According to r²SCAN, tetragonal Ti2Mn2Co2GeSi (P-4m2) has a principal component of the electric field gradient at the silicon site of -0.021 ×10²¹ V/m² and a (V_xx − V_yy)/V_zz at the Si site of 0.00.
At the r²SCAN level, monoclinic V3MnFe (C2/m) shows an intraband plasma frequency of 4.38 eV, a root-mean-square Fermi velocity of 3.33 ×10⁵ m/s, a ρ·λ of 10.5 ×10⁻¹⁶ Ω m², a plasma frequency along the direction where it is lowest of 4.33 eV, a maximum Drude plasma frequency of 4.46 eV and a best-axis ρλ of 9.97 ×10⁻¹⁶ Ω m².